Ba6Ir5O16 in Cmce was studied in HSE06 hybrid DFT, where its largest sphere-integrated Ir moment magnitude equals 0.43 μB and its largest sphere-integrated O moment magnitude equals 0.14 μB.

Within r2SCAN meta-GGA, Ra3MgNb2O9 in P-3m1 is found to have a CBM effective mass of 1.20 m_0.

Li3MnO2F2 in Cmmm was studied in r²SCAN+U, where its me*[001] equals 0.93 m_0 and its me* along a equals 24 m_0.

Li2SrPuBr8 in P-1 was studied in r²SCAN+rVV10, where its CBM effective mass equals 50.00 m_0.

CaPt4Ga6 in P-6m2 was studied in r2SCAN meta-GGA, where its DOS at the Fermi level equals 0.35 per eV per atom.

La4Pd12As in Im-3m was studied in r2SCAN meta-GGA, where its imaginary dielectric function ε2 (interband only) at 0.5 eV equals 42, its imaginary dielectric function ε2 (interband only) at 0.75 eV equals 21, its imaginary dielectric function ε2 (interband only) at 1 eV equals 23, its imaginary dielectric function ε2 (interband only) at 1.25 eV equals 23, its imaginary dielectric function ε2 (interband only) at 1.5 eV equals 21 and its imaginary dielectric function ε2 (interband only) at 2 eV equals 16.

Pt3V2S8 in Pbam was studied in r²SCAN shifted to the HSE06 gap, where its static refractive index n(0) equals 3.79, its high-frequency dielectric constant ε∞ equals 14.4, its real refractive index (589 nm) equals 3.85, its long-wavelength birefringence equals 0.325, its double refraction for 589 nm light equals 0.404 and its absorption threshold for vertical transitions at α = 1 μm⁻¹ equals 1.02 eV.

Within r2SCAN meta-GGA, CaAgO2 in Cmmm is found to have a fraction of daylight transmitted by a 10-nm-thick film of 70 %, a bandwidth of hyperbolic dispersion of 0.27 eV and an average interband ε₂ between 800 and 2500 nm of 17.

La3Zn4Ga2 in C2/m was studied in r2SCAN meta-GGA, where its n(La 5d) per atom summed over filled states equals 2.4, its occupied La 5d band centre relative to EF equals -1.86 eV, its n(La 4f) per atom summed over filled states equals 0.1, its occupied La 4f band centre relative to EF equals -1.23 eV, its n(Zn 3d) per atom summed over filled states equals 9.9 and its occupied Zn 3d band centre relative to EF equals -7.27 eV.

ThPtIn in P-62m was studied in r2SCAN meta-GGA, where its worst-axis ρ0λ equals 42.7 ×10⁻¹⁶ Ω m².

Within r2SCAN meta-GGA, PdRh2Se4 in Fd-3m is found to have an elastic stiffness C11 of 132 GPa, an elastic stiffness C12 of 95.2 GPa and an elastic stiffness C44 of 27.6 GPa.

ErSi2 in Cmcm was studied in r2SCAN meta-GGA, where its imaginary dielectric function ε2 (interband only) at 3 eV equals 12 and its imaginary dielectric function ε2 (interband only) at 5 eV equals 11.

Ti4C2AsSe in P-6m2 was studied in r2SCAN meta-GGA, where its DOS at the Fermi level equals 0.40 per eV per atom.

Fr3CeF6 in C2/m was studied in r²SCAN+U shifted to the HSE06 gap, where its absorption threshold for vertical transitions at α = 1 μm⁻¹ equals 5.15 eV, its calculated absorption onset relative to the band gap equals 2.12 eV, its absorption threshold for vertical transitions at α = 10 μm⁻¹ equals 8.72 eV, its direct absorption coefficient at 589 nm equals 0.00 per μm and its photovoltaic efficiency limit of a 0.5 μm film from direct optical transitions equals 0.0 %.

KNiCoCl6 in P312 was studied in r²SCAN+U+rVV10, where its mh* (ab plane) equals 4.8 m_0 and its effective mass of holes in the c direction equals 37 m_0.

Ag2SbTe5 in P-1 was studied in r²SCAN+rVV10, where its calculated band gap in the presence of spin-orbit coupling equals 0.00 eV.